{"compound": "TiTaCu5Pt", "space_group": "Pmm2", "method": "r2SCAN", "B_0 [GPa]": 171}